Calculated properties

a-SiO₂ (F coverage: 4.1 nm⁻²), reaction RuO4 → RuO4* (with its Ru=O added across a bond of the surface's Si, which opens), supercell area of 1.45 nm²
functional: optB88-vdW//r2SCAN+rVV10
remark: not checked against measurements; one patch of a glass that a learned potential made; the product is barely a minimum; the slab has a lower form
reaction energy (from the separated reactants to the adsorbed products): 0.48 eV

low-density a-InGaZnO₄ (ρ = 5.24 g/cm³), O atom (neighbours In at 2.13 Å (which has 5 O), In at 2.16 Å (5 O), In at 2.17 Å (4 O), In at 2.23 Å (6 O); 3.47 Å from the defect) at an O vacancy (charge +1; the missing O was bonded to 1 In and 2 Zn; nearest metals Zn at 2.0 Å, In at 2.2 Å, Zn at 2.9 Å, Ga at 3.1 Å and Ga at 3.3 Å)
functional: LAK on r2SCAN geometries
remark: a learned potential made the glass; it may ionize in a larger cell; this form is never the stable one in HSE06
net s spin on the atom (in its PAW sphere): 0.009 electrons
net p spin on the atom (in its PAW sphere): 0.027 electrons

(2×2)-O/Ru(0001) (0.25 ML, hcp hollow), C atom (in C5CrO5; bonded to O and Cr, and to 3 Ru of the surface; one of 2 alike) of reacted Cr(CO)6 (split into C5CrO5 (on Ru) and CO (on Ru)), adsorption density 0.99 nm⁻²
functional: RPBE ΔSCF on r2SCAN+rVV10 geometries
remark: its lab check passed, but had no case like this; other products may be lower
core-level C 1s binding energy (from the Fermi level, calibrated to one measured line): 285.29 eV

monoclinic HfO₂, (Nᵢ + Hᵢ) complex, total magnetic moment 1 μB for q = -1 and 0 μB for q = -2, metastable configuration at q = -2
functional: r2SCAN + one-dimensional multiphonon theory with HSE06 coupling
remark: one charge is never the lowest (negative U); the same atoms are lower as another defect; the host also self-traps holes; from an extrapolated curve; other routes probably dominate; near or past the s-wave limit, so it only shows fast capture; depends on where the coupling is taken; such values missed their lab check badly, and real capture can be far faster
direct multiphonon capture cross-section at 300 K (hole capture at charge -2): 2.7e-14 cm²